DFT results

Ag<sub>3</sub>BiSe<sub>4</sub> in Pmn2<sub>1</sub>, #31, neutral silver-site vacancy (site 1 of 2), 32-atom cell, from the pure elements
functional: DFT (r2SCAN)
remark: doubtful: a reported test of magnetic order or of stability may not show what is said of it
E<sub>form</sub>: 0.64 eV

Cd2HgTe3 in Pmn21, (100) surface, 6.9 Å film
functional: DFT (r2SCAN)
ionisation energy: 5.35 eV

Cu₂ZnGeS₂Te₂ in Fmm2, Ge-site Si, 1/4 substitution
functional: DFT-PBEsol
ΔE<sub>sub</sub>: -0.34 eV

Al in R-3m, (11-20) surface, 11.4 Å film
functional: SCAN+rVV10
remark: doubtful
density of states N(E) averaged over approximately E<sub>F</sub> ± 0.2 eV: 0.378 states/eV per atom